{"formula": "Sr2InRuO6", "sg": "P42/n", "xc": "a study of an altermagnet's splitting in HSE06 (with r2SCAN's k-mesh correction)", "remark": "from a coarse k-mesh", "mean altermagnetic splitting in HSE06 [eV]": 0.017}
{"formula": "BaCoO2", "sg": "P3121", "xc": "a test of r2SCAN+U's magnetic order (no splitting calculated)", "mean altermagnetic splitting in HSE06 [eV]": 0.000}